Ru(0001) (clean surface), surface Ru atom (bonded to 9 Ru, and to O of the adsorbate; level with the adsorbate-free surface's top heavy atom; one of 3 alike) beside intact adsorbed Si(OEt)4, coverage 0.99 per nm² | r2SCAN on r2SCAN+rVV10 geometries | net Bader charge of the ruthenium atom in the ground state 0.06 e | atoms-in-molecules (AIM) charge on Ru with the core vacancy present and its charge counted -0.21 e
single Ru atom on freestanding 1H-NbS2 monolayer with an S divacancy formed by removing the top and bottom S atoms of one column, where it lands | rev-vdW-DF2 | net atomic charge of Ru from Bader analysis -0.62 e | Hirshfeld magnetic moment of Ru 0.00 μB | net magnetic moment (spin) 0 μB | nearest-neighbor Ru–Nb distance 2.40 angstrom
bare RuAl(110), surface Ru atom (bonded to 6 Al and 4 Ru, and to 2 C of the adsorbate; 0.2 Å above the adsorbate-free surface's top heavy atom) beside intact adsorbed C2H4, coverage 1.00 per nm² | r2SCAN on r2SCAN+rVV10 geometries | net Bader charge of the ruthenium atom in the ground state -1.32 e | atoms-in-molecules (AIM) charge on Ru with the core vacancy present and its charge counted -1.27 e
vanadium nitride [P-6m2, No. 187], Ru_N center | DFT (r2SCAN) | q_Bader(Ru) -0.65 e | Ru site moment, m(Ru) 0.0 μB | defect relaxation volume 14.8 Å³ | shortest Ru-N interatomic distance 2.14 angstrom | shortest Ru-V interatomic distance 2.16 angstrom
tantalum disilicide [P6_222, No. 180], Ru substituting for Ta at the (0001) stacking fault, with a shift of 1/6[2-1-10] | DFT (r2SCAN) | Q_Bader(Ru), site nearest the fault plane -0.56 e | nearest-neighbour distance of Ru at the site closest to the fault plane 2.594 angstrom | Q_Bader(Ru), far from the fault -0.58 e | Ru nearest-neighbour distance far from the fault plane 2.567 angstrom | relaxation volume far from the fault -5.1 Å³
Ir(111)-(2×2) with 0.25 ML of O in fcc sites, Ru atom (in C10H9Ru; bonded to 10 C) of the adsorbed product of the step RuCp2 → C10H9Ru* + H* (RuCp2 dissociates at a C-H bond of a ring), coverage 0.98 per nm² | r2SCAN on r2SCAN+rVV10 geometries (remark: the product may have lower forms) | net Bader charge of the ruthenium atom in the ground state 0.59 e | atoms-in-molecules (AIM) charge on Ru with the core vacancy present and its charge counted 0.34 e | screening electrons gained by the adsorbate with the core hole (Bader count, which overstates charge transfer) 0.66
Ru at an W site in a-W50Si20N30, mean over sites | DFT (r2SCAN) (remark: a learned potential made the glass) | net atomic charge of Ru from Bader analysis 0.02 e | volume enclosed by the zero-flux surfaces around Ru 15.5 Å³ | m_Ru 0.0 μB | distance from Ru to its nearest neighbor 2.04 angstrom
an extra Ru atom in amorphous Ta2O5, charge +3, mean over cells' lowest sites | DFT (r2SCAN) (remark: a learned potential made the glass) | net atomic charge of Ru from Bader analysis 1.55 e | net magnetic moment (spin) 1 μB
one Ru atom on free-standing monolayer 1T-TiS2 with two S vacancies, one in each face and as close as they can be, where it lands | r2SCAN+rVV10 | net atomic charge of Ru from Bader analysis -0.06 e | Hirshfeld magnetic moment of Ru 0.07 μB | net magnetic moment (spin) 2 μB | nearest-neighbor Ru–Ti distance 2.32 angstrom | nearest-neighbor Ru–S distance 2.42 angstrom
Ru interstitial in a-HfSiO4, charge +1, mean over cells' lowest sites | DFT (r2SCAN) (remark: a learned potential made the glass) | net atomic charge of Ru from Bader analysis 0.75 e | net magnetic moment (spin) 2.3 μB
one Ru atom on free-standing monolayer h-BN with a single B vacancy whose 3 rim atoms are replaced by O, where it lands | r2SCAN+rVV10 | net atomic charge of Ru from Bader analysis 0.23 e | Hirshfeld magnetic moment of Ru 1.92 μB | net magnetic moment (spin) 2 μB | nearest-neighbor Ru–N distance 2.21 angstrom | nearest-neighbor Ru–B distance 2.22 angstrom
one Ru atom on free-standing pristine hexagonal bilayer SiO2, where it lands | r2SCAN+rVV10 | net atomic charge of Ru from Bader analysis 0.06 e | Hirshfeld magnetic moment of Ru 1.85 μB | net magnetic moment (spin) 2 μB | nearest-neighbor Ru–O distance 2.14 angstrom | nearest-neighbor Ru–Si distance 2.30 angstrom